First-principles data

Formula; Symmetry; System; Method; Remark; Result; experiment
AgSn2Sb; R-3m, rhombohedral; Bi at the Sn position, substituted fraction x = 1/14; HISS; -; DOS near EF (about ±0.4 eV) 0.356 states/eV per atom; -
WV3Se8; Cm, monoclinic; -; DFT-LDA; -; calculated bandgap energy 0.00 eV; -
L12-ordered Fe3Pt; -; -; mBEEF; -; "DOS near EF (about ±0.4 eV) 0.890 states/eV per atom; spin polarization P close to the Fermi level -75.93 %; highest spin moment of any atom 3.036 μB"; ordered moment = 2.7 μB (Cu3Au type, for Fe, 4.2 K, atomically ordered)
NaTaN2; I-42d, tetragonal; (110) facet, 3.8 Å slab; DFT-LDA; -; E_vac − E_CBM 3.43 eV; -
WVS3Se; P3m1, trigonal; -; GAM; -; "DOS near EF (about ±0.4 eV) 0.218 states/eV per atom; spin polarization P close to the Fermi level -46.93 %; highest spin moment of any atom 1.024 μB"; -
CrRh; Cmmm, orthorhombic; (100) facet, 8.6 Å slab; vdW-DF-C09; -; DOS near EF (about ±0.2 eV) 1.422 states/eV per atom; -
BaSr2La4O9; R3, rhombohedral; -; WC; doubtful: it includes the strain energy of another functional's geometry; formation energy per atom -3.22 eV per atom; -
Cs2NaLiTe2; P-4m2, tetragonal; I at the Te position, substituted fraction x = 1/8; LAK; -; "calculated largest eigenvalue gap in the neighborhood of the Fermi level 2.708 eV; calculated ε(lowest unoccupied) − ε(highest occupied) 0.000 eV"; -
Ru5Ni3; P-6m2, hexagonal; Ag at the Ru position (site 2 of 3), doped with 5% silver; HSE; -; DOS near EF (about ±0.4 eV) 0.751 states/eV per atom; -
In3GaAl2N6; C2, monoclinic; (100) facet, 14.9 Å slab; PET-OMat-S+D3(BJ) (machine-learned potential); -; surface energy γ 2.05 J/m^2; -
Ti3Co2Cu; P4/mmm, tetragonal; (110) facet, 8.3 Å slab; SOGGA; doubtful: it includes the strain energy of another functional's geometry; surface energy γ 2.06 J/m^2; -
MgLaCuZn; F-43m; Ag substituting for Mg, 1 in 8; r²SCAN; -; "a-axis length 6.948 Å; ⟨dNN⟩ (dopant site, 8-fold coordination) 3.023 Å; ΔV_atom/V_atom -0.617 %"; -
TiTa2NbCo8; Pmm2, orthorhombic; neutral Ti-on-Co antisite (site 4 of 4), supercell size: 24 atoms, reference: pure elements; r2SCAN+rVV10; doubtful: it includes the strain energy of another functional's geometry; defect formation energy -0.11 eV; -
SiP2O7; P21/c; Ga substituting for Si, 1 in 4; HSE; -; "calculated largest eigenvalue gap in the neighborhood of the Fermi level 6.809 eV; calculated ε(lowest unoccupied) − ε(highest occupied) 0.000 eV; total spin moment ms of the cell 1 μB; highest spin moment of any atom 0.099 μB"; -
MgZn3SeTe3; Cm, monoclinic; -; BEEF-vdW; -; direction-averaged hole mass mh (harmonic mean) 0.274 m_0; -
Pb2CdS3; Cmcm, orthorhombic; (001) facet, 5.8 Å slab; HSE12; doubtful: it includes the strain energy of another functional's geometry; surface energy γ 0.08 J/m^2; -
InNbO4; C2/m; (001) surface, 13.3 Å film; GGA-PBEsol; -; ionization potential 8.24 eV; -
K2AuBr4; P4/mmm, tetragonal; neutral Au monovacancy, supercell size: 28 atoms, reference: pure elements; PET-OMat-S (machine-learned potential); -; defect formation energy 0.49 eV; -
Y2CuAl3; Cm, monoclinic; (010) facet, 4.4 Å slab; MACE-MPA-0 (machine-learned potential); -; surface energy γ 1.19 J/m^2; -
SrAuP; P-6m2; (11-20) surface, 8.6 Å film; r²SCAN; -; surface energy γ 0.85 J/m^2; -
Ba5ZnIn2; Pbam, orthorhombic; (010) facet, 14.1 Å slab; GGA-PBEsol; -; work function Φ 2.14 eV; -
InAl2NAs2; Cm, monoclinic; (010) facet, 7.5 Å slab; MS-PBEl; -; E_vac − E_CBM 3.63 eV; -
UIrAl; P-62m, hexagonal; (10-10) facet, 17.7 Å slab; MACE-MPA-0 (machine-learned potential); -; surface energy γ 1.65 J/m^2; -
NbWS2Te2; -; Se at the S position (next to 2 Nb and 1 W) in a sheet, substituted fraction x = 1/12; HSE; doubtful: the cells may differ in a second way, such as a distortion that only some of them made, so their differences needn't come from the stated change; DOS near EF (about ±0.4 eV) 0.285 states/eV per atom; -